Computed values

With DFT (r2SCAN), we obtain for La/P co-substituted Hf<sub>0.5</sub>Zr<sub>0.5</sub>O<sub>2</sub> (monoclinic, P21/c) with cation fractions of 3.12% and 3.12%, respectively (stress-free, one quasi-random Hf15Zr15LaPO64 cell) (remark: not checked against measurements) a shortest edge of the pseudocubic cell of 5.173 Å, a middle edge of the pseudocubic cell of 5.184 Å and a longest edge of the pseudocubic cell of 5.355 Å.

With r2SCAN-D4/SMD//B3LYP-D4, we obtain for the aqueous cleavage of the Si-O bond of Si(OH)3-OSO2OH (a cluster model of SiO2 in sulfuric acid) by H3PO4 with H3O⁺ (3 further explicit waters, etchant at 1 mol/L, its parts already together, an alternative to the lowest path found, associative path) (remark: this method missed its lab check) a Gibbs energy barrier at 25 °C (largest rise from the reactants or any minimum reached first) of 46.7 kJ/mol.

With DFT (r2SCAN), we obtain for S-site P (PS) in zinc-blende ZnS a Bader charge of the P atom (defect charge -1) of -0.94 e.

With binary-encounter-Bethe (BEB) theory on G0W0 levels//ωB97X-D3(BJ), we obtain for gaseous TeCl (name: tellurium monochloride) (remark: not checked against measurements) an electron energy at the peak of the ionization cross section of 56 eV.

With r2SCAN+rVV10, we obtain for diffusion of the interstitial O along the coincidence interface of Si-terminated CoSi2(111) with two sheets of graphene (matched at 3:7 surface cells, rotated by 10.9°, graphene strained by 0.1% and 0.1%) (remark: the same calculation in r2SCAN missed its lab check; an idealized interface) a segregation energy from the same defect in bulk CoSi2 (negative if bound) of -1.51 eV.

Calculations on the reaction CH3NHCH2CH2N(CH3)CH3* → CH3N(CH3)CH2CH2NCH3* + H* on Al-terminated Ni2Al3(10-11) with r2SCAN+rVV10//rev-vdW-DF2 (remark: not checked against measurements) yield a reaction energy (each species adsorbed separately) of -0.83 eV.

Calculations on N_O defect near the interface between amorphous SiO<sub>2</sub> and the amorphous InGaZnO<sub>4</sub> beneath it (0.8 Å into the amorphous InGaZnO4 from interface 1, at a site bonded to 1 Ga + 1 In + 1 Si) with hybrid DFT (HSE06) (remark: one site in one model) yield a net spin moment (charge state +3) of 2 μB, a length of the N atom's shortest bond, to O (charge state +3) of 1.204 Å, an intrinsic atomic orbital (IAO) charge of the N atom (charge state +3) of -0.21 e and a largest Hirshfeld spin of one atom, on O (charge state +3) of 0.83 μB.

Calculations on an extra Y atom in hydrogenated amorphous silicon carbide (SiC:H) with 42% H (charge 0, mean over cells' lowest sites) with DD-PBE0 on r2SCAN geometries (remark: not checked against measurements; the glass is a bond-switching model; charge or spin leaves the guest in some cells) yield a solution energy (against a free Y atom) of -3.06 eV.